Calculated properties

Q: What does RPBE give for diffusion of the Al self-interstitial along the Σ5 (210)[001] symmetric tilt grain boundary in L12 Al3Sc (remark: not checked against measurements)?
A: The E_segr vs the same defect in bulk Al3Sc (<0 = bound) is -2.45 eV.